DFT results

## GdBiO$_{4}$ (space group P2$_{1}$/c), (0 0 1) surface plane, 7.7 Å film
HSE06 hybrid DFT results
max. atomic spin moment m$_{s}$: 6.922 Bohr magnetons

## ZnIn$_{11}$As$_{10}$Sb$_{2}$ (space group Fmm2)
r2SCAN+rVV10 results
remark: doubtful
max. atomic spin moment m$_{s}$: 0.057 Bohr magnetons